Pb<sub>4</sub>Sn<sub>3</sub>Se<sub>7</sub> (lead tin selenide) in No. 166, R-3m configuration, 29% heteroatomic pairs by DFT-r2SCAN (remark: doubtful: it includes the strain energy of another functional's geometry) -> energy relative to the R-3m ordering with 43% unlike pairs -0.743 meV atom⁻¹